Simulation summary

* GdZnGe (space group P63/mmc): r2SCAN maximum sphere-projected spin moment 7.12 μB, energy change from the most favourable altermagnetic order to the most favourable competing order -2.0 meV per magnetic atom
* SrNi(SeO4)2 (space group R-3): r2SCAN+U ⟨V_Bader⟩(Sr) 17.6 Å^3, ⟨V_Bader⟩(Ni) 8.8 Å^3, ⟨V_Bader⟩(Se) 8.0 Å^3, ⟨V_Bader⟩(O) 13.7 Å^3